{"formula": "MgZnO2 (Pmc21) with 6.25% of the Mg sites occupied by Al (1.3×10²¹ cm⁻³)", "case": "ordered alloy, periodically repeated neutral dopants, lattice constants fixed at the undoped r2SCAN values, no SOC", "xc": "r2SCAN", "remark": "not checked against measurements", "VBM energy of the doped crystal relative to the pristine VBM, after alignment at the host cores [eV]": -0.050, "spectral weight retained by the valence band edge [%]": 95, "projection of the VBM state onto Al [%]": 0.1, "dopant-induced CB edge shift (host-core reference) [eV]": -0.105, "fraction of spectral weight preserved at the conduction band edge [%]": 99, "aluminum character of the conduction band edge [%]": 1.2}